Crystal & Symmetry & Case & Method & Remark & Result \\
\hline
α-quartz SiO2(0001) with 9.7 F per nm² & - & etch step (*O)SiF3 + Cl2(g) → *OCl + SiClF3(g) (Cl2 breaking the last Si-O back bond; once the site has reacted with 1 HF), 1.44 nm² cell & transition-state theory on ωB97M-V//r2SCAN+rVV10 with a CCSD(T) cluster correction & r2SCAN+rVV10 missed its lab check on barriers; a lower path may exist & log10 of the rate of crossing the barrier in s⁻¹ (from the gas at 1 Torr, per free site, 25 °C) -50.2; log10 of the rate of crossing the barrier in s⁻¹ (from the gas at 1 Torr, per free site, 250 °C) -27.8; log10 of the rate of crossing the barrier in s⁻¹ (from the gas at 1 Torr, per free site, 600 °C) -15.7; log10 of the rate constant of crossing the barrier in s⁻¹ (from the adsorbed state, 25 °C) -43.9; log10 of the rate constant of crossing the barrier in s⁻¹ (from the adsorbed state, 250 °C) -20.3 \\
HfO2 & Pca21 & C on O's site next to Y on Hf's site, in its lowest form at each charge & DD-r2SCAN & not checked against measurements & lowest principal value of the elastic dipole (positive if it expands the crystal) (charge +1, Fermi level at the valence band top) 8.4 eV; middle principal value of the elastic dipole (positive if it expands the crystal) (charge +1, Fermi level at the valence band top) 15.7 eV; highest principal value of the elastic dipole (positive if it expands the crystal) (charge +1, Fermi level at the valence band top) 24.4 eV \\
3C-SiC (space group F-43m) with 1.56% of the Si atoms replaced by Mg (7.6×10²⁰ cm⁻³) & - & neutral dopant in a -43m configuration, repeated periodically, cell clamped at the dopant-free r2SCAN lattice & r2SCAN & not checked against measurements & mean nearest-neighbor distance of Mg 2.096 Å; displacement of Mg from the lattice site 0.00 Å; magnetic moment per dopant 2 μB; mean nearest-neighbor distance of the replaced atom in the undoped host 1.887 Å \\
MgZn7Se8 & F-43m & Sb on Mg's site, an ordered alloy & G0W0 from r2SCAN + r2SCAN relaxation energies & the host's gap may be too narrow; not converged with the cell's size; not checked against measurements & transition level above valence band (+2/+1) 0.68 eV; transition level above valence band (+1/0) 2.30 eV \\
outward O diffusion at the Mo/Si-terminated (110) facet of tetragonal MoSi$_{2}$ & - & 9.3 O/nm² adlayer (5 per cell), initial state: weakest-bound atom at its most stable site up to 2.15 Å deep, final state: at its most stable surface site, others adsorbed throughout & rev-vdW-DF2 & not checked against measurements; metastable, as a structure with a displaced host atom lies lower; a whole plane shifted sideways, so it may depend on the slab's size; the highest saddle may be that of a move along the surface; the saddle leads to a state with a displaced host atom; the saddle leads to a state with another adatom moved; not the effective barrier, as the route passes a lower minimum that would trap the atom & energy of the saddle point relative to the starting site (without zero-point energy) 0.42 eV \\
tetragonal P42/nmc Hf$_{0.5}$Zr$_{0.5}$O$_{2}$ co-doped with Ta on 12.5% of cation sites and N on 6.25% of anion sites & - & 0 GPa, Hf$_{14}$Zr$_{14}$Ta$_{4}$O$_{60}$N$_{4}$ quasirandom supercell, single configuration & PBEsol & the same calculation in r2SCAN+rVV10 missed its lab check & energy relative to the polar Pca21 phase 54.3 meV per formula unit \\
amorphous In-Zn oxide (In:Zn = 1:1) & - & In atom (bonded to 6 O at 2.10 to 2.22 Å), defect-free, quenched sample 7 & r2SCAN with semicore states & such values missed their lab check, which had only other elements; a learned potential made the glass & quadrupole coupling C_Q of ¹¹⁵In 115 MHz \\
polar orthorhombic (Pca21) Hf$_{0.5}$Zr$_{0.5}$O$_{2}$ with Ge on 3.12% of the cation sites and Ce on 3.12% of the cation sites & - & stress-free, one SQS (Hf$_{15}$Zr$_{15}$GeCeO$_{64}$), homogeneous switching, polar layers become spacers and spacers become polar & r2SCAN+rVV10 & - & mean travel of the anions relative to the cations 0.528 Å; effective charge of an anion over its travel -1.94 e \\
amorphous In-Zn oxide (In:Zn = 1:3) & - & In atom (neighbours O at 2.11, 2.12, 2.13, 2.17 and 2.23 Å; nearest metal In at 3.15 Å; 3.25 Å from the defect) at interstitial H (charge +1; as a hydroxyl; nearest metals Zn at 2.3 Å, Zn at 2.4 Å, In at 2.7 Å, Zn at 2.9 Å and Zn at 3.2 Å) & LAK on r2SCAN geometries & such values missed their lab check, which had only other elements; a learned potential made the glass; includes a lasting rearrangement of the glass & quadrupole coupling C_Q of ¹¹⁵In 200 MHz; field-gradient asymmetry η 0.42 \\
hydroxylated In$_{2}$O$_{3}$(111) surface of the bixbyite phase, with 3.4 bridging OH per nm² & - & reaction O-InMe2* + N2O → O-InMe(OMe)* + N2 (oxidant's insertion; following O-H* + InMe3 → O-InMe2* + CH4; the grafted In is bonded to one O and one OH of the surface), 1.78 nm² surface cell & RPBE//r2SCAN+rVV10 & not checked against measurements & activation barrier (from the adsorbed state) 1.82 eV; transition-state energy (relative to the separated reactants) 2.06 eV; reverse barrier (from the adsorbed products) 4.22 eV; overall barrier (largest rise from any state to a later one, desorption included) 2.06 eV \\
InGaZnO$_{4}$ (IGZO) & P2/m & Li$_{\mathrm{Zn}}$-W$_{\mathrm{In}}$ pair, Ga and Zn ordered in rows, charge +1, spin 1/2, on the In site with 6 O at a mean 2.19 Å, about C1 symmetry, nucleus: O with 1 W at 2.04 Å, 1 Zn at 2.05 Å and 2 In at 2.19 to 2.24 Å, 2.04 Å from the atom with the most spin & HSE06 & sensitive to the k-mesh & principal ¹⁷O hyperfine value (smallest in size) 0.49 MHz; principal ¹⁷O hyperfine value (middle in size) -0.74 MHz; principal ¹⁷O hyperfine value (largest in size) -14.8 MHz; core-polarization part of the isotropic ¹⁷O hyperfine coupling 2.01 MHz \\
reaction Rh(C2H4)2(Cp)* → Rh(C2H4)(Cp)* + C2H4* on Rh(111) precovered with 12.7 H per nm² & - & 1.57 nm² surface supercell & harmonic transition-state theory on r2SCAN+rVV10//rev-vdW-DF2 & the same calculation in rev-vdW-DF2 missed its lab check on clean surfaces' barriers; any barrier to entering the layer is left out; only an estimate, as no saddle converged; the slab's lower magnetic state isn't used; may be too fast, as any rise to the separated fragments isn't counted & log10 of the reaction probability per collision from the gas (300 °C, if the layer doesn't block it) -1.7 \\
ZrO$_{2}$ (zirconia) & Pca2$_{1}$ & Nb$_{\mathrm{Zr}}$ defect & DD-RSH-CAM & the carriers may be the host's own; a charge may not be stable; a further charge may be stable; this method missed its lab check & lowest stable charge -5 e \\
otherwise clean Si(001)-2×1 & - & band of the C-H stretch of CH bonded to three Si (one mode per cell) at the reacting site before the step Cl* + H* → HCl(g) (at the two atoms of one dimer (Si-Cl and C-H)), 2.4 nm² cell & PBEsol & - & mean length of the stretching bonds 1.111 Å \\
ScAl & Pm$\bar{3}$m & Fe$_{\mathrm{Sc}}$ defect & r2SCAN & not checked against measurements; may not be converged with the cell's size & solution energy (against bulk Fe and bulk Sc) 1.45 eV \\
cubic diamond (carbon) & - & Se$_{\mathrm{C}}$ defect, total spin moment of 1 μB in the +1 charge state and 0 μB in the 0 charge state & HISS & such barriers missed their lab check, and real ones can be far lower & Marcus capture barrier (electron capture at charge +1) 0.65 eV \\